DFT results

compound & symmetry & system & functional & E_f [eV per atom] \\
\hline
KLi2TaS4 & Ama2 & - & r2SCAN+rVV10 & -1.36 \\
CaMn(CO3)2 & R-3 & - & r2SCAN+U & -2.19 \\
Na4FeO2F3 & P-3m1 & - & r2SCAN+U & -2.47 \\
CsKMnGa4O9 & Cmcm & - & r2SCAN+U & -2.08 \\
SrYFeO4 & Pmma, no. 51 & - & r2SCAN+U & -2.89 \\
potassium ruthenate (K2RuO4) & Pnma, no. 62 & - & r2SCAN meta-GGA & -1.47 \\
CsPbBr3 & Pmmn & - & HSEsol & -1.39 \\
Rb2Co2O5 & R-3m, no. 166 & - & r2SCAN+U & -1.16 \\
CaScNi3Si4 & Amm2, no. 38 & - & r2SCAN meta-GGA & -0.70 \\
FeSc2GaO6 & P-6m2, no. 187 & - & r2SCAN+U & -2.92 \\
TiCuAl & Cmcm, no. 63 & no spin & DFT (PBE) & -0.31 \\
Rh2Au6Ga3 & I4/mmm & - & r2SCAN meta-GGA & -0.26 \\
BaMg3Te4 & I-42m, no. 121 & - & r2SCAN meta-GGA & -1.21 \\
corundum-type cobalt(III) oxide & - & - & r2SCAN+rVV10 & -1.39 \\
NaLiGeO3 & P21, no. 4 & - & r2SCAN meta-GGA & -2.04 \\
In2ZrF6 & P-3m1 & - & r2SCAN meta-GGA & -3.05 \\